DFT results

Within DFT-HSE06, InGa3AsP3 (space group Amm2) is found to have a calculated band gap of 1.40 eV.